Computed values

Within r²SCAN+rVV10, polar orthorhombic (Pca21) ZrO2 with Al on 6.25% of the cation sites and F on 3.12% of the anion sites (stress-free, one quasi-random Zr30Al2O62F2 cell, uniform polarization reversal with the polar and spacer layers swapping roles) is found to have a transition-state volume per cation of 33.92 Å3 and a calculated band gap (at the transition state) of 4.58 eV.
polar orthorhombic (Pca21) Hf0.5Zr0.5O2 with Ca on 3.12% of the cation sites and compensating vacancies on 1.56% of the O sites ((111) film at -3% biaxial strain, one quasi-random Zr16Hf15CaO63 cell, uniform polarization reversal through the tetragonal structure) was studied in r²SCAN+rVV10, where its transition-state volume per cation equals 33.04 Å3 and its calculated band gap (at the transition state) equals 4.17 eV.
Within r²SCAN+rVV10, wurtzite-structure AlN with 8.33% of its cation sites occupied by B ((0001) thin film under +2% biaxial strain, one quasirandom Al₄₄B₄N₄₈ supercell) is found to have a volume per cation of 20.47 Å3, an axial ratio of 1.553, a mean internal coordinate u of 0.3867 and an average biaxial film stress σ_f (compressive negative) of 9.2 GPa.
Within r²SCAN+rVV10, Sc-doped antipolar orthorhombic Pbca Hf₀.₅Zr₀.₅O₂ with 6.25% Sc on the cation sites and 1.56% charge-compensating O vacancies on the O sites (polar-phase (111) in-plane lattice, ε_∥ = +1%, this phase in its lowest-energy epitaxial orientation, single quasirandom Hf₁₅Zr₁₅Sc₂O₆₃ supercell) is found to have a volume per cation of 33.74 Å3 and an average biaxial film stress σ_f (compressive negative) of 4.3 GPa.
Within r²SCAN+rVV10, the antipolar Pbca phase of HfO₂ (+3% biaxial strain relative to the polar phase's (111) plane, lowest-energy orientation for this phase) is found to have a volume per cation of 34.12 Å3 and an average biaxial film stress σ_f (compressive negative) of 11.9 GPa.
Within r²SCAN+rVV10, non-polar orthorhombic (Pbcn) ZrO2 with Sc on 6.25% of the cation sites and Ta on 6.25% of the cation sites (stress-free, one quasi-random Zr28Sc2Ta2O64 cell) is found to have a volume per cation of 36.45 Å3.
Within r²SCAN+rVV10, La,Mo co-doped antipolar orthorhombic Pbca HfO₂ with 12.5% La and 6.25% Mo on the cation sites (zero external stress, random alloy modelled by one Hf₂₆La₄Mo₂O₆₄ SQS) is found to have a volume per cation of 34.39 Å3.
Within r²SCAN+rVV10, antipolar orthorhombic (Pbca) HfO2 with Zr on 50% of the cation sites, with the dopants filling adjacent cation planes in turn, normal to the polar phase's c axis (stress-free, Hf16Zr16O64 cell) is found to have a volume per cation of 33.25 Å3.